DFT results

[r²SCAN+rVV10] SnPO₃ [P3̄, trigonal]: mean atomic volume = 17.1 Å3/atom